First-principles data

## Fe₃Ni (space group R3̄m, no. 166)
r²SCAN results
lattice parameter along the a axis: 8.036 Å
c-axis length: 2.463 Å
ρ: 8.181 g/cm³
nearest-neighbor distance averaged over all atoms: 2.461 Å
shortest interatomic distance involving Ni: 2.461 Å

## Ti₃PtS₈ (space group R3̄m, no. 166)
r²SCAN+D3(BJ) results
lattice parameter along the a axis: 6.791 Å
c-axis length: 17.61 Å
ρ: 4.217 g/cm³
nearest-neighbor distance averaged over all atoms: 2.407 Å
shortest Pt–X distance (X in the first shell): 2.406 Å
maximum first-shell Pt–neighbour separation r_max: 2.406 Å

## Ni₈AuInSn₂ (space group P3m1, no. 156), at 8 gigapascals
r²SCAN results
lattice parameter along the a axis: 4.120 Å
c-axis length: 10.49 Å
ρ: 10.97 g/cm³
nearest-neighbor distance averaged over all atoms: 2.492 Å
shortest In–X distance (X in the first shell): 2.621 Å
maximum first-shell In–neighbour separation r_max: 3.069 Å

## RuCo₆ (space group C2/m, no. 12), biaxially strained by -0.5% in the (100) plane
GGA-PBEsol results
lattice parameter along the a axis: 7.893 Å
lattice constant b: 3.485 Å
c-axis length: 5.525 Å
ρ: 10.03 g/cm³
nearest-neighbor distance averaged over all atoms: 2.434 Å
shortest Co–X distance (X in the first shell): 2.413 Å

## W3ZrS7Te (space group P3m1)
r²SCAN+D3(BJ) results
lattice parameter along the a axis: 3.302 Å
c-axis length: 25.14 Å
ρ: 6.959 g/cm³
nearest-neighbor distance averaged over all atoms: 2.474 Å
shortest Zr–X distance (X in the first shell): 2.510 Å
maximum first-shell Zr–neighbour separation r_max: 2.514 Å

## Ga4AlSb5 (space group Cm), +1.6% biaxial strain in the (11-20) plane
r²SCAN results
lattice parameter along the a axis: 7.650 Å
lattice constant b: 4.313 Å
c-axis length: 18.18 Å
ρ: 5.115 g/cm³
nearest-neighbor distance averaged over all atoms: 2.672 Å
shortest Ga–X distance (X in the first shell): 2.670 Å

## MgZnO2 (space group C2/m), +1.5% biaxial strain in the (001) plane
r²SCAN results
lattice parameter along the a axis: 19.94 Å
lattice constant b: 3.043 Å
c-axis length: 5.137 Å
ρ: 5.203 g/cm³
nearest-neighbor distance averaged over all atoms: 2.108 Å
shortest Zn–X distance (X in the first shell): 2.117 Å

## Bi2Se3 (space group C2/m), at 3 GPa
HSE06+D3 results
lattice parameter along the a axis: 14.54 Å
lattice constant b: 3.968 Å
c-axis length: 9.043 Å
ρ: 8.346 g/cm³
nearest-neighbor distance averaged over all atoms: 2.723 Å
shortest Bi–X distance (X in the first shell): 2.711 Å
experiment: Bi2Se3 (tetradymite, R-3m) at ambient pressure: density = 7.51 g/cm³